First-principles data

[HISS] Ag1 Sr5 [P4/mmm, No. 123], -1% biaxial strain parallel to (100): calculated band gap = 0.00 eV
[CAM-B3LYP] C20H14MnS10 [P-1] (remark: doubtful): calculated band gap = 2.74 eV
[DFT (r2SCAN)] B6 Co21 Mn2 [Fm-3m, No. 225], under 1.5 GPa: calculated band gap = 0.00 eV
[DFT (PBEsol)] Ra4 Sr1 Te5 [R-3m, No. 166]: calculated band gap = 1.63 eV
[HSE12s] B1 Ni6 Sc2 [Fm-3m, No. 225], +0.8% strain applied along the [110] axis: calculated band gap = 0.00 eV
[rVV10] hexagonal W₂N₃, under 4.5 GPa: calculated band gap = 0.00 eV
[BLYP] Hg1 La2 O2 Pd1 Sb2 [P-4m2, No. 115]: calculated band gap = 0.00 eV
[hybrid DFT (HSE06)] Au1 O2 Sb1 [R-3m, No. 166], fixed InSbO₂ cell: calculated band gap = 0.00 eV